| Crystal | Symmetry | System | Theory | Calculated largest energy gap near the Fermi level [eV] | Calculated energy gap between occupied and unoccupied states [eV] |
|---|---|---|---|---|---|
| LaYO3 | Imma | Lu substituting for La, 1 in 6 | DSH | 5.838 | 5.838 |